First-principles data

According to optB88-vdW//rev-vdW-DF2, MoO2Br adsorbed on Mo(111) (remark: the same calculation in rev-vdW-DF2 missed its lab check) has an adsorption energy, with more negative values meaning stronger binding of -6.91 eV and an energy of formation from Mo(s), HBr(g), H2O(g) and H2(g) of -5.51 eV.
At the optB88-vdW//rev-vdW-DF2 level, atomic Cl adsorbed on Al-terminated θ-CuAl2(001) precovered with 3.4 CH3CH(CH2)CH3 per nm² (1.46 nm² cell) (remark: the same calculation in rev-vdW-DF2 missed its lab check on clean surfaces; the surface itself rearranges) shows an adsorption energy, with more negative values meaning stronger binding of -3.94 eV and a shift in adsorption energy vs. the clean surface (positive if weaker) of -0.01 eV.
According to HSE06-D3//r2SCAN+rVV10, NEt3 adsorbed on amorphous HfO2 with 6.7 OH per nm² (undissociated, 0.84 molecules/nm²) (remark: not checked against measurements; one small patch, and a learned potential made the glass) has an E_ad (negative values indicate attraction to the surface) of -1.19 eV.
At the RPA+rSE@PBEsol//r2SCAN+rVV10 level, H2S adsorbed on α-quartz SiO2(10-10) with 7.6 vicinal silanols per nm² (undissociated, 0.76 molecules/nm²) (remark: the same calculation in CCSD(T)-corrected RPA+rSE missed its lab check) shows an E_ad (negative values indicate attraction to the surface) of -0.35 eV.
At the r2SCAN+rVV10 level, Si2H6 on Si(111) terminated by one H atom per surface Si atom (undissociated, 0.87 molecules/nm²) (remark: not checked against measurements) shows an E_ad (negative values indicate attraction to the surface) of -0.19 eV.
At the HSE06-D3//r2SCAN+rVV10 level, SiMe3(OH) adsorbed on bare α-Al2O3(0001) (coverage 0.73 per nm², intact) (remark: not checked against measurements; at best metastable, as a reacted form is lower in r2SCAN+rVV10) shows an E_ad (negative values indicate attraction to the surface) of -2.04 eV.
According to RPBE-D3//r2SCAN+rVV10, 3-hexyne adsorbed on 4H-SiC(0001), with one OH on each top Si atom (undissociated, 1.02 molecules/nm²) (remark: not checked against measurements; an idealized termination) has an E_ad (negative values indicate attraction to the surface) of -0.50 eV.
At the r2SCAN+rVV10//rev-vdW-DF2 level, Ru(chd)(CO)3 adsorbed on Al-terminated RuAl(100) precovered with 14.9 Al per nm² (1.61 nm² cell, chd: 1,3-cyclohexadiene) (remark: the same calculation in rev-vdW-DF2 missed its lab check on clean surfaces; the surface itself rearranges; the layer is metastable) shows an adsorption energy, with more negative values meaning stronger binding of -1.28 eV.
At the optB88-vdW//rev-vdW-DF2 level, Ru(chd)(CO)3 adsorbed on Ru(0001) precovered with 7.5 NH per nm² (1.59 nm² cell, chd: 1,3-cyclohexadiene) (remark: the same calculation in rev-vdW-DF2 missed its lab check on clean surfaces) shows an adsorption energy, with more negative values meaning stronger binding of -2.68 eV and a shift in adsorption energy vs. the clean surface (positive if weaker) of 0.76 eV.
At the r2SCAN+rVV10//rev-vdW-DF2 level, HCl adsorbed on Si-terminated CoSi2(111) (remark: the same calculation in rev-vdW-DF2 missed its lab check) shows an adsorption energy, with more negative values meaning stronger binding of -0.22 eV.
According to rev-vdW-DF2, CO2 adsorbed on bare TiN(111), ending in Ti (coverage 1.08 per nm², intact) (remark: the same calculation in r2SCAN+rVV10 missed its lab check; the program warned about an electronic state; at best metastable, as a reacted form is lower in r2SCAN+rVV10) has an E_ad (negative values indicate attraction to the surface) of -3.28 eV.
According to r2SCAN+rVV10//rev-vdW-DF2, CH3CH(CH3)OH adsorbed on Ir(111) precovered with 11.6 F per nm² (1.03 nm² cell) (remark: the same calculation in rev-vdW-DF2 missed its lab check on clean surfaces) has an adsorption energy, with more negative values meaning stronger binding of -2.72 eV and a shift in adsorption energy vs. the clean surface (positive if weaker) of -1.63 eV.
At the RPBE//rev-vdW-DF2 level, AlH2Br(ads) on W(110) (remark: the same calculation in rev-vdW-DF2 missed its lab check; some starts fell apart, so it may be short-lived) shows an adsorption energy, with more negative values meaning stronger binding of -2.91 eV and a formation energy referenced to solid Al and gas-phase HBr and H2 of -3.12 eV.
According to r2SCAN+rVV10, hexafluorobutadiene adsorbed on bare Cu2O(111) (coverage 0.81 per nm², intact) (remark: not checked against measurements; the surface is metastable, as it has a lower form; a bond of the surface opens) has an E_ad (negative values indicate attraction to the surface) of -2.43 eV.
At the ωB97M-V//r2SCAN+rVV10 level, CO on an initially clean (100) surface of Si0.5Ge0.5 with tilted (buckled) dimers in a p(2×2) arrangement (undissociated, 0.82 molecules/nm²) (remark: the same calculation in r2SCAN+rVV10 missed its lab check; one random arrangement of the alloy) shows an E_ad (negative values indicate attraction to the surface) of -0.78 eV.
At the rev-vdW-DF2//r2SCAN+rVV10 level, the ZrCl4/GaN(10-10) adsorption system with a bare substrate (undissociated, 1.01 molecules/nm²) (remark: not checked against measurements) shows an E_ad (negative values indicate attraction to the surface) of -3.59 eV.
At the rev-vdW-DF2//r2SCAN+rVV10 level, HCl on bare TiO2 anatase (101) (undissociated, 0.86 molecules/nm²) (remark: not checked against measurements) shows an E_ad (negative values indicate attraction to the surface) of -0.49 eV.
According to r2SCAN+rVV10//rev-vdW-DF2, Ti(C6H6)2 on Si-precovered (15.4 nm⁻²), Si-terminated C54-TiSi2(111) (surface cell area 1.82 nm²) (remark: the same calculation in rev-vdW-DF2 missed its lab check on clean surfaces; the surface itself rearranges; the layer is metastable) has an adsorption energy, with more negative values meaning stronger binding of -1.67 eV and a shift in adsorption energy vs. the clean surface (positive if weaker) of -0.51 eV.
At the HSE06-D3//r2SCAN+rVV10 level, RuCpEt(CO)2 adsorbed on amorphous Si3N4 with 4.3 NH2 and 4.3 NH per nm² (undissociated, 0.86 molecules/nm²) (remark: not checked against measurements; one small patch, and a learned potential made the glass; the surface is metastable, as it has a lower form; at best metastable, as a reacted form is lower in r2SCAN+rVV10) shows an E_ad (negative values indicate attraction to the surface) of -0.91 eV.
At the r2SCAN+rVV10//rev-vdW-DF2 level, atomic Cl adsorbed on Ni/Si-terminated NiSi(111) precovered with 1.9 (Cp) per nm² (surface cell area 1.54 nm²) (remark: the same calculation in rev-vdW-DF2 missed its lab check on clean surfaces) shows an adsorption energy, with more negative values meaning stronger binding of -4.12 eV.
According to vdW-DF2, NH3 adsorption on the pristine WC(0001) slab with W termination (undissociated, 1.14 molecules/nm²) (remark: the same calculation in r2SCAN+rVV10 missed its lab check) has an E_ad (negative values indicate attraction to the surface) of -0.98 eV.
At the rev-vdW-DF2//r2SCAN+rVV10 level, N2O/freestanding 1L-MoS2 with V_S in the top S plane at a concentration of 1 per 16 sites of that plane (undissociated, 0.72 molecules/nm²) (remark: not checked against measurements; at best metastable, as a reacted form is lower in r2SCAN+rVV10) shows an E_ad (negative values indicate attraction to the surface) of -1.84 eV.
According to HSE06-D3//r2SCAN+rVV10, AlCl3 on Ge(111) terminated by one H atom per surface Ge atom (undissociated, 0.80 molecules/nm²) (remark: not checked against measurements; counts from the monomer, though the vapour can be largely dimers) has an E_ad (negative values indicate attraction to the surface) of -0.92 eV.
According to HSE06-D3//r2SCAN+rVV10, atomic N adsorbed on bare hexagonal La2O3(0001) (coverage 0.83 per nm²) (remark: not checked against measurements; a bond of the surface opens) has an E_ad (negative values indicate attraction to the surface) of -2.08 eV and an adsorption energy referenced to half a gas-phase N2 molecule of 2.83 eV.
According to optB88-vdW//rev-vdW-DF2, CH3 adsorbed on Rh(211) (remark: the same calculation in rev-vdW-DF2 missed its lab check) has an adsorption energy, with more negative values meaning stronger binding of -2.35 eV and an energy of formation from CH4(g) and H2(g) of 0.07 eV.
At the ωB97M-V//r2SCAN+rVV10 level, Cl2 adsorbed on fluorinated wurtzite ZnO(10-10), with 11.9 F per nm² (coverage 0.75 per nm², intact) (remark: not checked against measurements; the surface is metastable, as it has a lower form) shows an E_ad (negative values indicate attraction to the surface) of -0.35 eV.
At the r2SCAN+rVV10//rev-vdW-DF2 level, NO* on ScSi(010) (Sc/Si termination, cell with c < a < b) (remark: the same calculation in rev-vdW-DF2 missed its lab check) shows an adsorption energy, with more negative values meaning stronger binding of -3.49 eV and a ΔE_form with NH3, H2O and H2 gases as the energy reference of 0.97 eV.